With DFT-LDA, we obtain for TaSn3Te6Se2 in Pm (remark: doubtful: it includes the strain energy of another functional's geometry) a ΔH_f of -0.18 eV/atom. With BEEF-vdW, we obtain for a tungsten dopant on a hafnium site (3-fold site) in Hf8CN4 in R-3m (sublattice concentration 1/32) (remark: doubtful: it includes the strain energy of another functional's geometry) a ΔE_sub of 1.99 eV. With AM05, we obtain for a rhenium dopant on a tantalum site in alpha-Ta2C in P-3m1 (sublattice concentration 1/18) (remark: doubtful: it includes the strain energy of another functional's geometry) a ΔE_sub of 1.16 eV. With r²SCAN+rVV10, we obtain for a neutral sulfur vacancy (next to 2 Pd and 1 S) in PtPdS4 in P21/c (24-atom simulation cell) an average outward breathing displacement of the defect's nearest neighbours of -0.177 Å and a maximum host-atom displacement of 0.536 Å. Calculations on Ti6TaIn5(010) surface in Cmmm (19.7 Å slab) with r²SCAN+D3(BJ) yield a density of states N(E) averaged over approximately E_F ± 0.2 eV of 0.965 states/eV per atom. With r2SCAN meta-GGA, we obtain for a neutral cobalt-on-aluminum antisite (next to 3 Al, 12 Co and 1 Nb) in TaNbCo8Al2 in P3m1 (36-atom simulation cell) a density of states N(E) averaged over approximately E_F ± 0.4 eV of 0.979 states/eV per atom, a spin polarization ratio near the Fermi energy of -39.82 %, a total spin magnetic moment of the cell of 39.61 μB and a maximum local spin moment of 1.831 μB. Calculations on VCrFe2(110) surface in F-43m (4.0 Å slab) with SOGGA yield a work function φ of 4.72 eV. With r2SCAN meta-GGA, we obtain for ZrPS in C2/m a length of lattice vector a of 6.073 Å, a b-axis lattice constant of 12.39 Å and a unit-cell edge length c of 3.577 Å. Calculations on a neutral zirconium-on-indium antisite in ScZr9In2 in P4/mmm (24-atom simulation cell) with DFT-LDA yield a density of states N(E) averaged over approximately E_F ± 0.4 eV of 1.282 states/eV per atom. Calculations on SrFeRhAs2 in I-4m2 with DFT (PBEsol) yield a density of states N(E) averaged over approximately E_F ± 0.2 eV of 0.484 states/eV per atom, a VRH shear modulus G of 43.04 GPa, a Hill-averaged Young's modulus of 110.6 GPa, an elastic constant C11 of 180.1 GPa, an elastic constant C12 of 71.62 GPa and an elastic constant C13 of 60.07 GPa. With r²SCAN+rVV10, we obtain for a cobalt dopant on a ruthenium site (next to 4 Al and 4 Ti) in Ti2Ru3IrAl2 in P4/mmm (sublattice concentration 1/12) a ΔE_sub of 0.66 eV. Calculations on a hafnium dopant on a scandium site in rock-salt ScN (12.5% Hf doping) with r2SCAN meta-GGA yield a density of states N(E) averaged over approximately E_F ± 0.4 eV of 0.102 states/eV per atom. With r2SCAN meta-GGA, we obtain for a palladium dopant on a titanium site in corundum-type Ti2O3 in R-3c (sublattice concentration 1/16) a ΔE_sub of 4.89 eV. With rVV10, we obtain for a neutral magnesium-on-tin antisite (site 1 of 2) in MgSn2ZnO4 in Pm (32-site supercell, all Δμ = 0 relative to the elemental phases) a defect formation energy of -2.30 eV. Calculations on a neutral aluminum vacancy in SrAl2Te4 in I422 (28-atom simulation cell) with r2SCAN meta-GGA yield an average outward breathing displacement of the defect's nearest neighbours of -0.228 Å and a maximum host-atom displacement of 0.766 Å. With HSE06 hybrid DFT, we obtain for Ba2AuZn3 in Fmmm a density of states N(E) averaged over approximately E_F ± 0.4 eV of 0.587 states/eV per atom. With WC, we obtain for a neutral aluminum-on-gallium antisite in In3Ga2AlSb6 in P2 (24-site supercell, all Δμ = 0 relative to the elemental phases) (remark: doubtful: it includes the strain energy of another functional's geometry) a defect formation energy of -0.09 eV. With r2SCAN meta-GGA, we obtain for Fe2P(001) surface in Pnma (12.9 Å slab) (remark: doubtful: it includes the strain energy of another functional's geometry) a γ_surf of 1.66 J/m². Calculations on a neutral interstitial nitrogen atom in Au6Zn8Sn in R-3 (30-atom simulation cell) with DFT (PBEsol) yield a maximum host-atom displacement of 2.118 Å. With DFT (PBEsol), we obtain for Cu substituting for Hg in Hg3AsS4Br in P63mc (1 in 12) a total spin magnetic moment of the cell of 1 μB and a maximum local spin moment of 0.296 μB. Calculations on Sr8Sb5S in I-4 with r2SCAN meta-GGA yield a density of states N(E) averaged over approximately E_F ± 0.4 eV of 0.529 states/eV per atom. With DFT (PBEsol), we obtain for Na substituting for Mg in MgIn2Po4 in I-4 (1 in 5) a ΔE_sub of 0.73 eV. With MACE-MPA-0 (machine-learned potential), we obtain for ScAg2InO4(10-10) surface in P-3m1 (14.0 Å slab) a γ_surf of 0.65 J/m². With DFT (PBEsol), we obtain for Ti8GaC4 in I4/m a density of states N(E) averaged over approximately E_F ± 0.4 eV of 0.603 states/eV per atom. Calculations on the (100) surface of K4AgCl5 in I4 (19.1 Å film) with N12-SX yield a calculated electronic band gap of 4.26 eV. Calculations on Rh substituting for Os in Li4OsH6 in R-3c (1 in 4) with vdW-DF-cx (remark: doubtful) yield a total spin magnetic moment of the cell of 0.379 μB and a maximum local spin moment of 0.107 μB. With PET-MAD-S 1.6 (machine-learned potential), we obtain for a neutral zirconium vacancy (next to 3 C and 3 N) in Hf3Zr3C4N2 in P-3m1 (36-site supercell, all Δμ = 0 relative to the elemental phases) a defect formation energy of 6.22 eV. With r²SCAN+SOC, we obtain for a bromine dopant on a sulfur site in Ti3AgS6 in P-31c (sublattice concentration 1/24) (remark: doubtful: it includes the strain energy of another functional's geometry) a ΔE_sub of 0.08 eV. With r²SCAN+D3(BJ), we obtain for a sheet of ScCl in R-3m (2 layers) a density of states N(E) averaged over approximately E_F ± 0.2 eV of 1.633 states/eV per atom. Calculations on LaPdAgSn2 in P4/nmm with MGGAC yield a density of states N(E) averaged over approximately E_F ± 0.4 eV of 0.400 states/eV per atom. With r2SCAN meta-GGA, we obtain for a silicon dopant on a phosphorus site in BaMnP2Se8 in P-3 (sublattice concentration 1/6) (remark: doubtful: the moment doesn't fit the electron count, so bands are partly filled on this k-mesh) a total spin magnetic moment of the cell of 8.215 μB and a maximum local spin moment of 3.444 μB. With DFT-LDA, we obtain for a tantalum dopant on a titanium site (5-fold site) in Ti5P3 in P63/mcm (sublattice concentration 1/20) (remark: doubtful: it includes the strain energy of another functional's geometry) a ΔE_sub of 0.75 eV.